DFT results

Formula	Space group	Case	observed	Theory	Remark	Result
hexagonal ZrPt3	-	Ta replacing Zr (TaZr) (site 2 of 2), 1 in 8	-	r²SCAN+D3(BJ)-ATM	-	substitutional energy 1.89 eV
Ca2Bi3	C2/m	(110) surface, 12.0 Å film	-	r2SCAN meta-GGA	-	mean nearest-neighbour (NN) spacing 3.201 Å; slab thickness d between the centres of the outermost atoms 10.22 Å; shortest nearest-neighbor distance 3.142 Å
tetra-auricupride (AuCu)	-	-	AuCu (tetra-auricupride, P4/mmm): density = 15.03 g/cm³	r2SCAN meta-GGA	-	density 14.86 g/cm³; mean nearest-neighbour (NN) spacing 2.696 Å; average bond length from Au to its 12 closest atoms 2.748 Å
MoO3-II	-	Cd replacing Mo (CdMo), 1 in 8	-	rVV10	-	substitutional energy 10.27 eV
cubic Y4Ir7Ge6	Im-3m, #229	neutral Ir antisite on the Y site (IrY), 34-atom cell	-	r2SCAN meta-GGA	-	DOS within ~0.4 eV of E_F 0.419 states/eV per atom
monoclinic Mg3ZnHf4N8	C2, #5	-	-	r2SCAN meta-GGA	-	photon energy at which the absorption coefficient reaches 10 μm⁻¹ 3.957 eV; 589 nm reflectivity 18.31 %; optical constant n at 589 nm 2.496; Im(ñ) at 589 nm 0.000; optical constant n at 193 nm 2.699; Im(ñ) at 193 nm 1.740
monoclinic Rh5NiIn6	P2/m, #10	-	-	PET-OMat-S (machine-learned potential)	-	formation enthalpy -0.34 eV per atom
Ga3AlAs3Sb	R3m	(11-20) surface, 6.1 Å film	-	r2SCAN meta-GGA	-	surface formation energy 0.70 J/m^2
D022 NbAl3	-	As replacing Al (AsAl) (site 1 of 2), 1 in 27	-	HSE06 hybrid DFT	-	substitutional energy 1.40 eV
monoclinic GeSiS3	P21/c, #14	atomically thin sheet, 2 layers	-	rVV10	-	ionization potential 5.97 eV
tetragonal TiAl3N4	I4/mmm, #139	(100) face, 10.3 Å film	-	DFT (PBEsol)	-	surface formation energy 1.50 J/m^2
Y4SnBi2	I-42d	Pb substituting for Sn, 1 in 4	-	r2SCAN meta-GGA	-	substitutional energy 0.32 eV
monoclinic GaAlNSb	Cc, #9	(010) face, 11.2 Å film	-	DFT (PBEsol)	-	electron affinity χ 3.99 eV
tetragonal WVO4	P-421m, #113	-	-	rMS-RPBEl	-	DOS within ~0.4 eV of E_F 0.388 states/eV per atom
tetragonal CaInN	P4/nmm, #129	neutral vacancy on the N sublattice (VN), 24-atom cell, from the pure elements	-	mBEEF	doubtful: it includes the strain energy of another functional's geometry	defect formation energy 0.50 eV
cubic KNaMnH6	F-43m, #216	-	-	r2SCAN meta-GGA	-	formation enthalpy -0.18 eV per atom
rhombohedral Sr6Ga5N	R-3c, #167	neutral vacancy on the Sr sublattice (VSr), 24-atom cell, from the pure elements	-	SevenNet-0 (machine-learned potential)	-	defect formation energy 1.30 eV
tetragonal ZrPt5Zn4	P4/mmm, #123	(110) face, 8.2 Å film	-	vdW-DF3-opt2	doubtful: it includes the strain energy of another functional's geometry	surface formation energy 1.79 J/m^2
ScZnSn	Pnma	(010) surface, 8.6 Å film	-	DFT (PBEsol)	-	surface formation energy 1.14 J/m^2
marcasite FeS2	Pnnm	(100) surface, 11.0 Å film	-	HSE06 hybrid DFT	doubtful	workfunction 4.82 eV
rhombohedral Re3SnS4Te4	R3m, #160	Se replacing Te (SeTe) (next to 2 Re and 1 Sn), 1 in 16	-	DFT (PBEsol)	-	DOS within ~0.4 eV of E_F 0.403 states/eV per atom
trigonal Ga2Al4N3As3	P3m1, #156	-	-	optB88-vdW	-	DOS within ~0.4 eV of E_F 0.084 states/eV per atom
Sc8Bi3SbS4	Fmm2	-	-	r2SCAN meta-GGA	-	density 5.727 g/cm³; mean nearest-neighbour (NN) spacing 2.725 Å; lattice parameter along the a axis 7.852 Å; unit-cell edge length b 13.12 Å; lattice parameter c 13.93 Å; average bond length from Sb to its 6 closest atoms 2.931 Å
PtPd5GeSi2	Amm2	-	-	SevenNet-l3i5 (machine-learned potential)	without LO-TO splitting	highest-frequency Γ mode without LO–TO splitting 380 1/cm